Computed values

## Mn1 O4 Sn1 [Cmmm, No. 65]
r2SCAN+U shifted to the HSE06 gap results
calculated optical absorption onset relative to E$_g$: 0.84 eV
threshold energy for direct absorption of 10 per micrometer: 3.59 eV
linear absorption coefficient (direct transitions, 589 nm): 0.00 per μm
maximum theoretical PV efficiency for a 0.5-micrometer-thick absorber (direct absorption only): 2.5 %

## I1 In2 Mn1 O8 [Cmmm, No. 65]
r²SCAN results
d$_{NN}$(Mn–O): 1.86 Å
d$_{NN}$(I–O): 1.88 Å
d$_{NN}$(In–O): 2.09 Å

## La2PtAu [P21/m]
r²SCAN results
single-crystal elastic constant C44: 24.9 GPa
single-crystal elastic constant C55: 14.3 GPa
single-crystal elastic constant C66: 27.0 GPa
single-crystal elastic constant C15: 6.3 GPa
single-crystal elastic constant C25: 2.7 GPa
single-crystal elastic constant C35: -7.4 GPa

## V1 Zn15 [P-6m2, No. 187]
r²SCAN results
D(E$_F$): 0.26 per eV per atom